Compound & Symmetry & System & Method & Remark & Result \\
\hline
CoNi₃Cu₈ & Pm3̄m, #221 & -3.6% isotropic strain within the (110) plane & PBE & - & DOS within ~0.4 eV of E_F 0.863 states/eV per atom; spin polarization near the Fermi level -26.11 %; largest local spin magnetic moment μ_spin 1.589 μB; strain-induced change in total energy 12.31 meV/atom; average in-plane stress (tensile positive) -4.872 GPa \\
PtNi₄Si₁₀ & Immm, #71 & - & r2SCAN & - & DOS within ~0.4 eV of E_F 0.242 states/eV per atom \\
Ga₆BSb₇ & R3m, #160 & - & PBE & - & DOS within ~0.4 eV of E_F 0.062 states/eV per atom \\
Te (tellurium) & C2/m, #12 & at p = 2 GPa & PBEsol & - & DOS within ~0.4 eV of E_F 0.539 states/eV per atom \\
Ti4SSe6Te & P3m1 & on the lattice of Hf4SSe6Te & PBEsol+SOC & doubtful & DOS within ~0.4 eV of E_F 0.379 states/eV per atom \\
Zr₄SSe₆Te & P3m1, #156 & +0.5% isotropic strain within the (0001) plane & LDA & - & DOS within ~0.4 eV of E_F 0.176 states/eV per atom \\
LiAu₂ & Cmmm, #65 & - & PBE & - & DOS within ~0.4 eV of E_F 0.254 states/eV per atom \\
In₂Al₄N₃Sb₃ & P3m1, #156 & - & LDA & - & DOS within ~0.4 eV of E_F 0.278 states/eV per atom \\
ZrMoN2 & P3m1 & +1.12% shear strain between [0001] and [1-100] & PBEsol & - & DOS within ~0.4 eV of E_F 0.405 states/eV per atom; strain-induced change in total energy 0.972 meV/atom; shear stress 2.515 GPa \\
RuCo₃NiSi₁₀ & Imm2, #44 & - & WC & - & DOS within ~0.4 eV of E_F 0.362 states/eV per atom \\
W₃Mo₅N₈ & P3m1, #156 & - & optB88-vdW & doubtful: the average over energy may be far from the value at the Fermi level itself, and can even change the other way & DOS within ~0.4 eV of E_F 0.399 states/eV per atom \\
TaWMo₂Se₈ & Cm, #8 & +2.25% [010] uniaxial strain & LDA & doubtful & DOS within ~0.4 eV of E_F 0.266 states/eV per atom \\